Simulation summary

| formula | symmetry | theory | result |
|---|---|---|---|
| cubic W-Mo-Cr compound WMo₂Cr | F4̄3m | r²SCAN | plasma frequency ωp 5.44 eV; root mean square (RMS) electron velocity on the Fermi surface 6.49 ×10⁵ m/s; ρ·λ 12.2 ×10⁻¹⁶ Ω m²; transport spin polarization -24 % |
| cubic Sr-Tl compound SrTl₃ | Pm3̄m | r²SCAN | plasma frequency ωp 7.16 eV; root mean square (RMS) electron velocity on the Fermi surface 10.4 ×10⁵ m/s; ρ·λ 10.2 ×10⁻¹⁶ Ω m² |
| monoclinic Cu-Au-Zn compound CuAu₂Zn₈ | C2/m | r²SCAN | plasma frequency ωp 7.44 eV; root mean square (RMS) electron velocity on the Fermi surface 11.1 ×10⁵ m/s; ρ·λ 10.5 ×10⁻¹⁶ Ω m²; smallest intraband plasma frequency 6.46 eV; maximum plasma frequency 8.38 eV; ρ0λ along the best axis 8.81 ×10⁻¹⁶ Ω m² |
| Co5Rh | C2/m | r²SCAN | plasma frequency ωp 6.47 eV; root mean square (RMS) electron velocity on the Fermi surface 4.69 ×10⁵ m/s; ρ·λ 6.92 ×10⁻¹⁶ Ω m²; smallest intraband plasma frequency 6.28 eV; maximum plasma frequency 6.73 eV; ρ0λ along the best axis 6.31 ×10⁻¹⁶ Ω m² |
| hexagonal Fe-Ni compound Fe₄Ni₃ | P6/mmm | r²SCAN | plasma frequency ωp 5.69 eV; root mean square (RMS) electron velocity on the Fermi surface 5.51 ×10⁵ m/s; ρ·λ 10.6 ×10⁻¹⁶ Ω m²; smallest intraband plasma frequency 5.63 eV; maximum plasma frequency 5.82 eV; ρ0λ along the best axis 8.81 ×10⁻¹⁶ Ω m² |
| orthorhombic Ca-Au-Bi compound CaAu₂Bi | Amm2 | r²SCAN | plasma frequency ωp 5.46 eV; root mean square (RMS) electron velocity on the Fermi surface 8.15 ×10⁵ m/s; ρ·λ 14.1 ×10⁻¹⁶ Ω m²; smallest intraband plasma frequency 4.90 eV; maximum plasma frequency 6.02 eV; ρ0λ along the best axis 12.1 ×10⁻¹⁶ Ω m² |
| HfZnAl | P-6m2 | r²SCAN | plasma frequency ωp 4.31 eV; root mean square (RMS) electron velocity on the Fermi surface 6.31 ×10⁵ m/s; ρ·λ 17.2 ×10⁻¹⁶ Ω m²; smallest intraband plasma frequency 3.23 eV; maximum plasma frequency 5.91 eV; ρ0λ along the best axis 9.68 ×10⁻¹⁶ Ω m² |
| cubic Ca-Rh-In compound Ca₃Rh₄In₄ | I4̄3m | r²SCAN | plasma frequency ωp 2.00 eV; root mean square (RMS) electron velocity on the Fermi surface 2.93 ×10⁵ m/s; ρ·λ 39.5 ×10⁻¹⁶ Ω m² |
| orthorhombic Sr-Ir-Ga compound Sr₃Ir₂Ga₉ | Immm | r²SCAN | plasma frequency ωp 3.22 eV; root mean square (RMS) electron velocity on the Fermi surface 5.09 ×10⁵ m/s; ρ·λ 26.4 ×10⁻¹⁶ Ω m²; smallest intraband plasma frequency 2.28 eV; maximum plasma frequency 4.23 eV; ρ0λ along the best axis 15.8 ×10⁻¹⁶ Ω m² |
| CaPt3Ga2 | P6/mmm | r²SCAN | plasma frequency ωp 5.67 eV; root mean square (RMS) electron velocity on the Fermi surface 10.1 ×10⁵ m/s; ρ·λ 16.7 ×10⁻¹⁶ Ω m²; smallest intraband plasma frequency 3.28 eV; maximum plasma frequency 8.66 eV; ρ0λ along the best axis 7.74 ×10⁻¹⁶ Ω m² |
| monoclinic Mg-Pt-Cu compound Mg₈Pt₂Cu | C2/m | r²SCAN | plasma frequency ωp 6.02 eV; root mean square (RMS) electron velocity on the Fermi surface 8.75 ×10⁵ m/s; ρ·λ 12.4 ×10⁻¹⁶ Ω m²; smallest intraband plasma frequency 5.43 eV; maximum plasma frequency 6.36 eV; ρ0λ along the best axis 11.1 ×10⁻¹⁶ Ω m² |
| tetragonal Sr-Au-Zn-In compound Sr₂Au₃ZnIn₄ | P4̄m2 | r²SCAN | plasma frequency ωp 5.46 eV; root mean square (RMS) electron velocity on the Fermi surface 8.09 ×10⁵ m/s; ρ·λ 13.7 ×10⁻¹⁶ Ω m²; smallest intraband plasma frequency 4.89 eV; maximum plasma frequency 5.73 eV; ρ0λ along the best axis 11.9 ×10⁻¹⁶ Ω m² |
| orthorhombic V-W-Mo compound V₅W₆Mo | Immm | r²SCAN | plasma frequency ωp 6.81 eV; root mean square (RMS) electron velocity on the Fermi surface 6.99 ×10⁵ m/s; ρ·λ 7.92 ×10⁻¹⁶ Ω m²; smallest intraband plasma frequency 6.55 eV; maximum plasma frequency 7.23 eV; ρ0λ along the best axis 7.08 ×10⁻¹⁶ Ω m² |
| monoclinic Nb₆C₅ | - | r²SCAN | plasma frequency ωp 3.73 eV; root mean square (RMS) electron velocity on the Fermi surface 4.25 ×10⁵ m/s; ρ·λ 16.5 ×10⁻¹⁶ Ω m²; smallest intraband plasma frequency 3.32 eV; maximum plasma frequency 4.05 eV; ρ0λ along the best axis 14.2 ×10⁻¹⁶ Ω m² |
| CuAgGa | P4/nmm | r²SCAN | plasma frequency ωp 7.91 eV; root mean square (RMS) electron velocity on the Fermi surface 12.3 ×10⁵ m/s; ρ·λ 9.95 ×10⁻¹⁶ Ω m²; smallest intraband plasma frequency 7.39 eV; maximum plasma frequency 8.16 eV; ρ0λ along the best axis 9.25 ×10⁻¹⁶ Ω m² |
| orthorhombic Ti-Ta-Co compound Ti₆TaCo₅ | Immm | r²SCAN | plasma frequency ωp 2.80 eV; root mean square (RMS) electron velocity on the Fermi surface 2.72 ×10⁵ m/s; ρ·λ 18.5 ×10⁻¹⁶ Ω m²; smallest intraband plasma frequency 2.56 eV; maximum plasma frequency 2.93 eV; ρ0λ along the best axis 17.1 ×10⁻¹⁶ Ω m² |
| tetragonal Sc-Hf-Ru-Zn compound ScHfRuZn | P4mm | r²SCAN | plasma frequency ωp 4.00 eV; root mean square (RMS) electron velocity on the Fermi surface 4.98 ×10⁵ m/s; ρ·λ 16.7 ×10⁻¹⁶ Ω m²; smallest intraband plasma frequency 3.73 eV; maximum plasma frequency 4.48 eV; ρ0λ along the best axis 14.4 ×10⁻¹⁶ Ω m² |
| tetragonal lanthanum iridium gold germanide La₂Ir₃AuGe₄ | P4̄m2 | r²SCAN | plasma frequency ωp 4.00 eV; root mean square (RMS) electron velocity on the Fermi surface 5.01 ×10⁵ m/s; ρ·λ 16.0 ×10⁻¹⁶ Ω m²; smallest intraband plasma frequency 1.84 eV; maximum plasma frequency 4.72 eV; ρ0λ along the best axis 11.5 ×10⁻¹⁶ Ω m² |
| tetragonal samarium nickel arsenide SmNi₂As₂ | P4/nmm | r²SCAN | plasma frequency ωp 3.95 eV; root mean square (RMS) electron velocity on the Fermi surface 5.43 ×10⁵ m/s; ρ·λ 18.0 ×10⁻¹⁶ Ω m²; smallest intraband plasma frequency 3.18 eV; maximum plasma frequency 4.29 eV; ρ0λ along the best axis 14.9 ×10⁻¹⁶ Ω m² |
| Ta5Si | Cmmm | r²SCAN | plasma frequency ωp 3.74 eV; root mean square (RMS) electron velocity on the Fermi surface 4.20 ×10⁵ m/s; ρ·λ 15.6 ×10⁻¹⁶ Ω m²; smallest intraband plasma frequency 3.20 eV; maximum plasma frequency 4.17 eV; ρ0λ along the best axis 12.9 ×10⁻¹⁶ Ω m² |
| TmCu4Ag | F-43m | r²SCAN | plasma frequency ωp 4.01 eV; root mean square (RMS) electron velocity on the Fermi surface 3.87 ×10⁵ m/s; ρ·λ 13.6 ×10⁻¹⁶ Ω m² |
| Th4OsRhTe2 | P2/m | r2SCAN+rVV10 | plasma frequency ωp 2.99 eV; root mean square (RMS) electron velocity on the Fermi surface 4.44 ×10⁵ m/s; ρ·λ 25.7 ×10⁻¹⁶ Ω m²; smallest intraband plasma frequency 1.70 eV; maximum plasma frequency 3.48 eV; ρ0λ along the best axis 19.3 ×10⁻¹⁶ Ω m² |
| cubic Sc-Hf-Rh-Ir compound ScHfRhIr | F4̄3m | r²SCAN | plasma frequency ωp 5.57 eV; root mean square (RMS) electron velocity on the Fermi surface 5.84 ×10⁵ m/s; ρ·λ 9.82 ×10⁻¹⁶ Ω m² |
| cubic Ti-Ta-Cr-Co compound TiTaCrCo | F4̄3m | r²SCAN | plasma frequency ωp 3.15 eV; root mean square (RMS) electron velocity on the Fermi surface 3.78 ×10⁵ m/s; ρ·λ 20.2 ×10⁻¹⁶ Ω m² |
| orthorhombic Hf-Ni-Pd compound HfNiPd | Amm2 | r²SCAN | plasma frequency ωp 3.57 eV; root mean square (RMS) electron velocity on the Fermi surface 4.63 ×10⁵ m/s; ρ·λ 20.1 ×10⁻¹⁶ Ω m²; smallest intraband plasma frequency 2.01 eV; maximum plasma frequency 4.37 eV; ρ0λ along the best axis 13.6 ×10⁻¹⁶ Ω m² |
| tetragonal V-Fe-Co compound VFe₂Co | P4/mmm | r²SCAN | plasma frequency ωp 4.84 eV; root mean square (RMS) electron velocity on the Fermi surface 3.31 ×10⁵ m/s; ρ·λ 7.70 ×10⁻¹⁶ Ω m²; smallest intraband plasma frequency 4.30 eV; maximum plasma frequency 5.09 eV; ρ0λ along the best axis 7.24 ×10⁻¹⁶ Ω m² |
| ScZrIrZn | F-43m | r²SCAN | plasma frequency ωp 2.83 eV; root mean square (RMS) electron velocity on the Fermi surface 3.73 ×10⁵ m/s; ρ·λ 24.5 ×10⁻¹⁶ Ω m² |
| Ca2Ni2In | Cmmm | r²SCAN | plasma frequency ωp 4.46 eV; root mean square (RMS) electron velocity on the Fermi surface 5.02 ×10⁵ m/s; ρ·λ 13.8 ×10⁻¹⁶ Ω m²; smallest intraband plasma frequency 4.38 eV; maximum plasma frequency 4.53 eV; ρ0λ along the best axis 12.3 ×10⁻¹⁶ Ω m² |
| tetragonal Fe-Ir compound Fe₅Ir₄ | I4/mmm | r²SCAN | plasma frequency ωp 2.45 eV; root mean square (RMS) electron velocity on the Fermi surface 1.96 ×10⁵ m/s; ρ·λ 18.1 ×10⁻¹⁶ Ω m²; smallest intraband plasma frequency 2.38 eV; maximum plasma frequency 2.58 eV; ρ0λ along the best axis 16.6 ×10⁻¹⁶ Ω m² |
| tetragonal Cu₃SbTe₄ | I4̄2m | r2SCAN+rVV10 | plasma frequency ωp 2.09 eV; root mean square (RMS) electron velocity on the Fermi surface 4.31 ×10⁵ m/s; ρ·λ 51.1 ×10⁻¹⁶ Ω m²; smallest intraband plasma frequency 1.81 eV; maximum plasma frequency 2.22 eV; ρ0λ along the best axis 45.7 ×10⁻¹⁶ Ω m² |
| Mg2PtZn | Pmmn | r²SCAN | plasma frequency ωp 7.24 eV; root mean square (RMS) electron velocity on the Fermi surface 9.95 ×10⁵ m/s; ρ·λ 9.71 ×10⁻¹⁶ Ω m²; smallest intraband plasma frequency 6.73 eV; maximum plasma frequency 7.82 eV; ρ0λ along the best axis 8.48 ×10⁻¹⁶ Ω m² |
| hexagonal Y-Co-In-Sn compound Y₃CoIn₃Sn₂ | P6̄2m | r²SCAN | plasma frequency ωp 2.50 eV; root mean square (RMS) electron velocity on the Fermi surface 4.77 ×10⁵ m/s; ρ·λ 39.2 ×10⁻¹⁶ Ω m²; smallest intraband plasma frequency 2.26 eV; maximum plasma frequency 2.61 eV; ρ0λ along the best axis 36.2 ×10⁻¹⁶ Ω m² |